Compound & Symmetry & Case & Theory & Remark & Result \\
\hline
KPH & P1 & - & G0W0+BSE & - & Eb (lowest direct exciton) 0.867 eV; spectral position of the lowest-energy bright exciton 2.906 eV; RI at 589 nm (incl. excitons) 2.019 \\
Sb₈SeS₅Te₆ & Pm & - & r2SCAN+D3(BJ) & - & formation energy -0.23 eV/atom \\
tungsten digermanide (WGe₂) & Fddd & - & PET-OMat-S (machine-learned potential) & - & mean atomic volume 15.5 Å^3/atom \\
Ga₂BaSe₄ & Cccm & +2.25% biaxial strain parallel to (010), zero out-of-plane strain & SCAN & - & harmonic average of the effective mass of holes over crystal directions 0.647 m₀ \\
Sn₃Pb₂CdTe₅Se & Cm & - & HSE06 & - & calculated energy gap 0.31 eV \\
Al₆Ag₆WMoTi₂ & Fmmm & uniaxial [010] strain of +1.2% & LDA & - & density of electronic states g(E) within roughly 0.4 eV on either side of the Fermi level 0.701 states/eV per atom \\
In₄AuNiLa₁₂ & P6̄2m & - & HSE06 & - & mean atomic volume 32.0 Å^3/atom \\
NiCoFe₂Mn & Fmm2 & uniaxial [010] strain of +2% & GGA-PBEsol & - & density of electronic states g(E) within roughly 0.2 eV on either side of the Fermi level 1.239 states/eV per atom; spin polarisation near the Fermi level -3.60 %; largest local magnetic moment (spin contribution) 2.287 Bohr magnetons; energy difference ΔE with respect to the unstrained lattice 1.975 meV/atom; uniaxial stress (+ tensile, − compressive) 2.960 GPa \\
C₁₃H₁₁Br₂N₂Sb & Cm & ε_biax = +2% in the (001) plane & LDA & doubtful & harmonic average of the effective mass of holes over crystal directions 7.246 m₀ \\
ZnBe₃Te₃S & R3m & Cm ordering, 50% unlike pairs & HSE06 & - & a-axis lattice constant 7.884 Å; length of lattice vector c 9.644 Å; volumetric mass density 4.861 g/cm³; average distance from each atom to its closest neighbor 2.309 Å \\
Y3Sc2SiTe5 & C2/m & -1.6% biaxial strain in the (010) plane & r²SCAN & - & a-axis lattice constant 13.32 Å; b-axis length 6.026 Å; length of lattice vector c 8.354 Å; volumetric mass density 5.349 g/cm³; average distance from each atom to its closest neighbor 2.881 Å; shortest bond length from Si to its first coordination sphere 2.731 Å \\
HgAu₂SiS₃Se & Cm & - & HSE06 & - & calculated Eg^dir 1.122 eV; harmonic average of the effective mass of holes over crystal directions 0.434 m₀ \\